[DD-r2SCANH+SOC] NaAgCdSnS4 (space group I-4), on the lattice of NaAgZnSnS4: calculated band gap = 2.7 eV
[MS-B86bl] GaBi3Se3Te3 (space group Pm) (remark: doubtful: the gap is so narrow that the bands may be inverted): hole mass (harmonic mean over directions) = 0.278 m_e
[PET-OMat-S (machine-learned potential)] Co7Cu (space group Fm-3m): formation energy = 0.1 eV per atom
[DFT (LDA)] ordered Ta1.5Nb1.5S2 (space group Amm2, No. 38) (remark: doubtful: it includes the strain energy of another functional's geometry): energy of mixing from Nb3S2 and Ta3S2 in the I4/mmm structure = 12.98 meV/atom